Simulation summary

- holmium copper silicide (Ho3Cu7Si4) (space group C2/m), (112) surface plane: r²SCAN work function Φ 3.97 eV
- lanthanum gold nitride (La3AuN) (space group Pnma), (001) surface plane: r²SCAN work function Φ 2.33 eV